At the DFT (r2SCAN) level, a Zn atom (bonded to 4 O; to 5 O without the defect; 3.56 Å from the defect) at an O vacancy holding two H (charge +2; as one H on metal and a hydroxyl; the missing O was bonded to 2 In and 1 Ga; nearest metals Ga at 1.9 Å, In at 2.0 Å, In at 2.3 Å, Ga at 3.3 Å and Zn at 3.6 Å) in amorphous InGaZnO4 quenched at 3 K/ps (remark: such values missed their lab check; a learned potential made the glass) shows a quadrupole coupling C_Q of ⁶⁷Zn of -25.9 MHz and a field-gradient asymmetry η of 0.60.